First-principles data

When a C atom (in a molecule with no bond to the surface; bonded to H and 2 N) of intact adsorbed imidazole on silylated SiO₂ (α-cristobalite, (101) face) with 2.4 –OSi(CH₃)₃ and 2.4 residual OH per nm² (0.61 nm⁻² coverage) is calculated with r²SCAN ΔSCF on r²SCAN+rVV10 geometries (remark: not checked against measurements; one of several forms of this termination), the core-level C 1s binding-energy shift (relative to C bonded to H and 2 N in gaseous imidazole) is -0.77 eV, the initial-state part of the C 1s shift (relative to C bonded to H and 2 N in gaseous imidazole) is 0.24 eV and the final-state (screening) part of the C 1s shift (relative to C bonded to H and 2 N in gaseous imidazole) is -1.01 eV.

When a C atom (in C8H26N4Zr; bonded to 3 H and N; one of 8 alike) of reacted Zr(NMe2)4 (turned into C8H26N4Zr (with H2 from the slab, on O)) on hydroxylated monoclinic HfO2(001), with 7.6 bridging OH per nm² (coverage 0.95 per nm²) is calculated with HSE06 ΔSCF on r²SCAN+rVV10 geometries (remark: not checked against measurements; other products may be lower), the C 1s chemical shift relative to C bonded to 3 H and N in gaseous tetrakis(dimethylamido)zirconium, averaged over 8 such atoms is 0.42 eV.